First-principles data

r2SCAN meta-GGA run on Cu2O (space group Imma) finished: field gradient Vzz (O) = -7.58 ×10²¹ V/m², field gradient's asymmetry (O) = 0.32, quadrupole coupling size (O) = 4.69 MHz, highest NQR line (O) = 1.38 MHz
r2SCAN shifted to the HSE06 gap run on Sr2YPuO6 (space group P21/c) finished: refractive index at long wavelengths = 1.97, electronic permittivity = 3.86, refractive index at 589 nm = 2.01, birefringence at long wavelengths = 0.015, birefringence at 589 nm = 0.017, Abbe number = 32